PBEsol run on rhombohedral Ba2PtSe (R-3m, No. 166) finished: formation energy = -1.25 eV per atom
LDA run on Ga2Al2BAs5 (R3m) (remark: doubtful: it includes the strain energy of another functional's geometry) finished: formation energy = -0.18 eV per atom
SevenNet-0 (machine-learned potential) run on tetragonal LiCuSc2S4 (I-42m, No. 121) finished: formation energy = -1.37 eV per atom
TPSS run on orthorhombic Al2BiSbO8 (Immm, No. 71) (remark: doubtful: it includes the strain energy of another functional's geometry) finished: formation energy = -1.94 eV per atom
PBEsol run on tetragonal AgIn2AsS2 (I-4m2, No. 119) finished: formation energy = -0.33 eV per atom
PBEsol run on ZrRh2Ga (I4/mmm) finished: formation energy = -0.89 eV per atom
PET-OMAD-S (machine-learned potential) run on tetragonal K2MgGeTe4 (I-42m, No. 121) finished: formation energy = -0.68 eV per atom
r2SCAN run on hexagonal NaZnAs (P6_3mc, No. 186) (remark: doubtful: it includes the strain energy of another functional's geometry) finished: formation energy = -0.49 eV per atom
PBEsol run on hexagonal RbCuTe (P6_3/mmc, No. 194) finished: formation energy = -0.54 eV per atom
TPSS run on K2MoF5 (P4/mmm) (remark: not the ground state; doubtful: it includes the strain energy of another functional's geometry) finished: formation energy = -2.51 eV per atom
LDA run on InGa3N3As (Cm) finished: formation energy = -0.48 eV per atom
PBEsol run on monoclinic GeSiN2O (Cc, No. 9) finished: formation energy = -1.22 eV per atom